Simulation summary

According to r²SCAN, the orthorhombic perovskite NbO3Sr(100) surface (8.5 Å film) has a density of states within about 0.2 eV of the Fermi level of 0.406 states/eV per atom. At the GGA-PBEsol level, the Rh5SrY4(110) surface (space group P4/mmm, tetragonal) (7.2 Å film) (remark: doubtful) shows a density of states within about 0.2 eV of the Fermi level of 0.714 states/eV per atom.